{"formula": "VCo2Ga5", "sg": "P4_2/m", "xc": "PBE, unrelaxed", "average altermagnetic spin splitting (PBE) [eV]": 0.073, "PBE maximum altermagnetic splitting ΔE_max [eV]": 0.50, "PBE current spin polarization along the optimal direction [%]": 26, "largest PBE site magnetic moment [μB]": 1.68}
{"formula": "NaMn2AsSe", "sg": "I4mm", "xc": "PBE, unrelaxed", "average altermagnetic spin splitting (PBE) [eV]": 0.244, "PBE maximum altermagnetic splitting ΔE_max [eV]": 0.62, "largest PBE site magnetic moment [μB]": 3.59}